| Compound | Symmetry | System | Theory | Remark | Result |
|---|---|---|---|---|---|
| ScCaTeSe | R3m | - | r2SCAN-L | doubtful: it includes the strain energy of another functional's geometry | formation energy -1.69 eV per atom |
| Nb<sub>6</sub>GePt | Pm-3 | - | PET-OMat-S (machine-learned potential) | - | formation energy -0.34 eV per atom |
| ordered In<sub>0.25</sub>Al<sub>0.75</sub>N | Amm2 | +3% equibiaxial strain in (001) | r²SCAN | without LO-TO splitting | ω<sub>max</sub>(Γ) 730 cm^-1 |
| CaCsP | P-62m | - | CAM-B3LYP | doubtful | theoretical band gap E<sub>g</sub> 2.61 eV |
| V<sub>3</sub>TaC<sub>4</sub> | Pm-3m | - | PBEsol+DMFT | - | largest lasting magnetic moment of any d shell in the paramagnetic regime 0.121 μB; largest unscreened (instantaneous) d-shell local moment 1.738 μB; quasiparticle mass renormalization 1.191 |
| Zn<sub>4</sub>SnSe<sub>5</sub> | I-4m2 | - | GGA-PBEsol | - | electron effective mass m* 0.40 m_e |
| SrMgZnGa2 | I-4m2 | +1.5% biaxial strain in the (110) plane, other dimensions held | HISS | - | electronic DOS in a window of about ±0.2 eV centered on the Fermi energy 0.397 states/eV per atom; strain energy 3.763 meV atom⁻¹; average in-plane stress (σ<sub>xx</sub> + σ<sub>yy</sub>)/2 (tensile > 0) 1.655 GPa |
| GaHgI<sub>4</sub> | P-1 | - | r2SCAN+D3(BJ)+SOC | - | formation energy -0.73 eV per atom |